Simulation summary

Q: What does PBEsol on HSE06 geometries give for Nb on Zr's site next to a vacancy of O in monoclinic ZrO2 [P21/c] (charge 0, spin 1/2, on the O site with 4 Zr at a mean 2.21 Å, about C1 symmetry, nucleus: Zr with 6 O at 2.03 to 2.31 Å, 3.35 Å from the atom with the most spin) (remark: hardly checked against measurements for such a metal; the isotropic part lacks core polarization)?
A: The b(⁹¹Zr) (axial hf coupling, A∥ = a + 2b) is 1.72 MHz.